{"compound": "a-InGaZnO4 model prepared by cooling at 270 K/ps", "system": "O atom (neighbours Ga at 1.84 Å (which has 4 O), In at 2.15 Å (6 O), In at 2.18 Å (4 O); 3.61 Å from the defect) at an O vacancy holding one H (charge -1; as H on metal; the missing O was bonded to 2 In and 1 Ga; nearest metals In at 1.8 Å, Ga at 2.1 Å, In at 2.4 Å, In at 3.5 Å and Ga at 3.5 Å)", "method": "r2SCAN ΔSCF", "remark": "not checked against measurements; a learned potential made the glass; it may ionize in a larger cell; metals trap two of the electrons, and in HSE06 such forms are almost never as stable as charge +1; without the cell's charged background, about 0.2 eV higher per unit of positive charge", "O 1s chemical shift in binding energy, referenced to the average of all O sites in the defect-free film [eV]": -0.72}